perovskite CaTiO3 with 3 Nd for Ca and 3 Al for Ti in 8 formula units, one quasi-random cell, stress-free, space group P1, pseudocubic axes a ≤ b ≤ c, single domain at 0 K and fixed strain / r2SCAN+rVV10 with PBEsol's Born charges and ε∞ (remark: this method missed its lab check; the perovskite cell's tilts and polarity may come from its cation order; the cell is polar, so this may be a frozen ferroelectric's response; r2SCAN+rVV10 overestimates undoped CaTiO3's permittivity) / large-signal permittivity along a over ±1 MV/cm 60.6 / polarization change ΔP along a under 1 MV/cm applied in the dielectrically stiffer sense 5.23 μC/cm2 / energy storage density at 1 MV/cm along the a axis, in the stiffer sense 2.53 J/cm³ / induced polarization along the a axis at 1 MV/cm for the softer field polarity 5.33 μC/cm2 / ESD at 1 MV/cm along a (softer bias polarity) 2.58 J/cm³
interstitial-type O defect near the boundary of non-crystalline HfO₂ on non-crystalline Al₂O₃, at a depth of 1.8 Å in amorphous HfO₂ from interface 1, bonded to 2 Al + 1 O for q = +2 and to 4 Al for q = -2 / HSE06 (remark: one site in one model; its depth differs with its charge) / net spin magnetic moment in charge state -2 0.00 μ_B / distance from the O atom to its nearest bonded neighbor, Al, in the -2 charge state 1.790 Å / Q(O) from IAO analysis, charge state -2 -0.90 e
nearest-neighbor O_Te–O_Te pair on opposite sides of a free-standing 2H-MoTe₂ monolayer / rev-vdW-DF2 / most stable charge state for EF at midgap 0.00 e
diplatinum silicide (I4/mmm), rearranged defect that started as N on the Pt site / RPBE + defect scattering theory (remark: not checked against measurements; a host atom left its site as it relaxed) / direction-averaged residual resistivity per atomic percent in the dilute limit 20.0 μΩ cm per at.%
substitutional Cl on the Ni site at the coincidence-site interface of Si-terminated NiSi₂(111) and Ta-terminated WC-structured TaN(0001), area per solute 0.88 nm², supercell with 7:12 surface cells, rotation angle 10.9°, in-plane strains in TaN of -1% and -1% / PBEsol (remark: not checked against measurements; an idealized interface, with no sites tried inside the TaN; the solute relaxes over 1 Å off that site) / energy of the solute at its most stable segregation site minus that on a substitutional site in bulk NiSi₂ -2.47 eV
As₂Se₃ with an amorphous structure, reaction As-As + H2 → As-H + H-As of one molecule with one As-As bond, at one 2.54 Å bond picked for a low transition state, with the attacked As bonded to 2 Se and 1 As, and the leaving As to 2 Se and 1 As at angles of 84° and 99° to the bond, in the product / r2SCAN+rVV10 (remark: a learned potential made the glass) / As···As separation between the attacked centre and the departing atom 4.00 Å / separation between the As under attack and the incoming molecule's attacking H 1.54 Å / distance d(H–H) between the molecule's attacking atom and the atom being transferred 2.06 Å / distance between the leaving As and the transferred H 1.55 Å
amorphous indium-gallium oxide (1:2 In:Ga), O atom (neighbours Ga at 1.93 Å (which has 4 O), Ga at 1.96 Å (3 O), Ga at 2.05 Å (4 O), In at 2.31 Å (5 O); 3.44 Å from the defect) at an O vacancy holding one H (charge 0; as H on metal; the missing O was bonded to 2 In and 2 Ga; nearest metals Ga at 1.7 Å, Ga at 2.3 Å, In at 2.4 Å, In at 2.6 Å and Ga at 3.6 Å) / LAK on r2SCAN geometries (remark: a learned potential made the glass; it may ionize in a larger cell; this form is never the stable one in HSE06) / spin-up minus spin-down s-electron count in the atomic PAW sphere 0.009 electrons / p component of the local spin magnetization in the PAW sphere 0.047 electrons
bare GaAs(110), band of the Mo-Cl stretch of Cl bonded to Mo (one mode per cell) at the reacting site after the step MoO2Cl2 → MoO2Cl* + Cl*, 1.4 nm² supercell / r2SCAN+rVV10 (remark: not checked against measurements; the product may have lower forms) / infrared intensity per cell for polarization perpendicular to the surface 44 km/mol
amorphous SiO2 with 4.1 F per nm², etch step (*O)SiF3 + NF3(g) → *ONF2 + SiF4(g) (NF3 breaking the last Si-O back bond; once the site has reacted with 2 HF), at the Si that starts bonded to F at 1.56, F at 1.57, F at 1.57 and O at 1.60 Å, whose 1.60 Å bond breaks, 1.45 nm² cell / r2SCAN+rVV10 (remark: one patch of a glass that a learned potential made; one site of one small amorphous model; the surface is metastable, as it has a lower form) / shift in the out-of-plane dipole per cell relative to the pre-step surface (positive toward vacuum, after reaction and loss of any volatile product) -0.27 e Å
Cr at the coincidence interface of Ru(0001) with β-Si₃N₄(0001), area per solute 1.58 nm², supercell with 25:3 surface cells, rotation angle 30°, in-plane strains in Si₃N₄ of 2.6% and 2.6% / r²SCAN (remark: not checked against measurements; an idealized interface, with no sites tried inside the Si3N4; the fracture surfaces are metastable) / free-surface segregation energy of a solute from a substitutional site in bulk Ru to the Ru fracture surface (negative if bound) -0.40 eV
germanium (100) surface in the 2×1 reconstruction with one bromine atom at each end of every dimer, etch step Br2(g) → Br (on a further Ge) + Br (on the site's neighbour Ge and the site's own Ge), with the surface's Ge-Ge (the named bond) parted (the first reaction of Br2 near the Ge-Ge back bond of (*Ge)2(*GeBr)GeBr), 1.28 nm² supercell / r2SCAN+rVV10 / TS bond distance of the Br–Br bond cleaved in the reaction 2.59 Å
clean W(110), ordered monolayer of the thiol C6HF5S (R-SH → RS* + ½ H2, R = pentafluorophenyl), surface density 4.04 molecules per nm², 2 in each cell / rev-vdW-DF2 (remark: this kind of calculation missed its lab check; such changes were mostly too negative) / work function shift relative to the uncoated surface -0.05 eV
Si substituting for Ga near the Si₃N₄/GaN interfaces on both polar faces, 4.0-Å depth in GaN relative to interface 2, (000-1) (N-polar) GaN face adjoining Si₃N₄, bonded to 4 N atoms / r²SCAN (remark: one site in one model; shallow levels aren't counted) / q (E_VBM ≤ EF ≤ E_CBM, GaN) 1 e
amorphous mixed oxide of indium, gallium and zinc in the atomic proportions 2:3:1, O atom (bonded to 1 In and 2 Ga; 2.86 Å from the defect) at an O vacancy with one H 2.5 Å away (charge -1; as H on metal; the missing O was bonded to 2 In, 1 Ga and 1 Zn; the metals nearest to the vacant site are In at 1.6 Å, Ga at 1.7 Å, Zn at 2.3 Å, In at 2.6 Å and In at 3.5 Å) / LAK on r2SCAN geometries (remark: such values missed their lab check; a learned potential made the glass; metals trap two of the electrons, and in HSE06 such forms are almost never as stable as charge +1) / ¹⁷O QCC (C_Q) 4.43 MHz
F-43m GaP containing 7.7×10²⁰ cm⁻³ of Sn_Ga defects (3.12% of Ga sites), periodic neutral impurities, r2SCAN lattice of the undoped host, spin-orbit coupling neglected / TASK on r2SCAN geometries (remark: not checked against measurements) / Ec(L) − E_CBM in the undoped host 0.232 eV / doping-induced change in the conduction valley offset EL − Ec 0.035 eV / position of the Γ conduction-band minimum relative to Ec before doping 0.797 eV / doping shift ΔEΓ − ΔEc of the CB valley at Γ relative to the band edge 0.032 eV
amorphous indium-zinc oxide (1:5 In:Zn), Zn atom (bonded to 5 O at 1.94 to 2.49 Å), pristine structure from quench run 3 / r2SCAN with semicore states (remark: such values missed their lab check; a learned potential made the glass) / C_Q (e²qQ/h) of ⁶⁷Zn -21.7 MHz